First-principles data

PBEsol on rescaled r²SCAN geometries (VASP) gives the helium interstitial at the (0001)-plane quadruple Shockley fault (4SSF) with stacking sequence (4,4) in SiC (silicon carbide) [P6_3mc] (charge state 0 in 4H, measured from its energetically preferred site in the bulk crystal, Zhdanov numbers listed towards the Si-terminated face) (remark: not checked against measurements) an E_site (0.1 Å from the fault midplane toward the anion face, neighbors: 3 Si + 3 C) of -0.004 eV.
PBEsol on rescaled r²SCAN geometries (VASP) gives Ti on Ga's site at the intrinsic stacking fault on (111) in GaAs [F-43m] (charge +1, relative to its site in the bulk on the polar fault's lower-energy side) (remark: not checked against measurements; uncertain by about 0.005 eV from the potential step across the fault) a relative energy of the site with local hexagonal stacking 0.4 Å from the fault midplane on the cation-face side of -0.117 eV and a relative energy of the site in a hexagonally stacked layer 2.9 Å from the fault centre towards the anion-terminated face of -0.088 eV.
r²SCAN (VASP) gives In on Si's site at the intrinsic stacking fault on (111) in Si [Fd-3m] (charge 0, with its carrier, as in a heavily doped crystal, relative to its site in the bulk) (remark: not checked against measurements) a relative energy of the site with local hexagonal stacking at a distance of 0.4 Å from the middle of the fault of -0.194 eV, a relative energy of the site with local hexagonal stacking at a distance of 2.8 Å from the middle of the fault of -0.128 eV, a site energy at 3.6 Å from the fault center (cubic stacking) of -0.097 eV, a site energy at 5.9 Å from the fault center (cubic stacking) of -0.016 eV and a site energy at 9.8 Å from the fault center (cubic stacking) of -0.006 eV.
HSE06 on r²SCAN geometries (VASP) gives arsenic on a germanium site at a coherent twin boundary (CTB) on (111) in Ge (germanium) [Fd-3m] (charge state 0, carrier included as in heavily doped material, relative to the bulk site) (remark: not checked against measurements; the cell has little or no gap) a relative energy of the site with local hexagonal stacking at a distance of 1.2 Å from the middle of the fault of -0.037 eV and a site energy at 2.1 Å from the fault center (cubic stacking) of -0.040 eV.